First-principles data

ωB97X-D3(BJ) gives the vapor-phase ligand metathesis of Al(CH3)2Cl with SiH(CH3)3 giving AlH(CH3)Cl and Si(CH3)4 a ΔS_rxn at 298 K and 1 bar of -18.1 J/(mol K) and a ZPE contribution to the enthalpy of reaction of -1.1 kJ mol⁻¹.
ωB97X-D3(BJ) gives the gas-phase ligand exchange Pt(CH3)3Cp + Zn(C2H5)2 → Pt(C2H5)(CH3)2Cp + Zn(C2H5)(CH3) a ΔS_rxn at 298 K and 1 bar of -12.8 J/(mol K) and a ZPE contribution to the enthalpy of reaction of 0.2 kJ mol⁻¹.
ωB97X-D3(BJ) predicts that the vapor-phase ligand metathesis of Ti(CH3)Cl3 with AlI3 giving Ti(CH3)Cl2I and AlClI2 has a ΔS_rxn at 298 K and 1 bar of 19.1 J/(mol K) and a ZPE contribution to the enthalpy of reaction of -0.1 kJ mol⁻¹.
ωB97X-D3(BJ) gives the gas-phase ligand exchange Pt(acac)2 + SiH2Cl2 → PtH(acac) + SiHCl2OC(CH3)(CHC(CH3)(O)) (acac: acetylacetonate) a ΔS_rxn at 298 K and 1 bar of 54.8 J/(mol K) and a ZPE contribution to the enthalpy of reaction of -5.3 kJ mol⁻¹.